Computed values

Calculations on a C atom (in C5H13O2Si; bonded to 3 H and C) of reacted Si(nPr)(OMe)3 (split into C5H13O2Si (on W) and CH3O (on W)) on pristine W(110) (areal coverage of 0.67 per square nanometer) with PBEsol ΔSCF on r²SCAN+rVV10 geometries (remark: its lab check passed, but had no case like this; other products may be lower; the hole is probably overscreened in this small cell; a charge-transfer final state, so the main line may lie higher) yield a core-level C 1s binding energy (from the Fermi level, calibrated to one measured line) of 285.40 eV.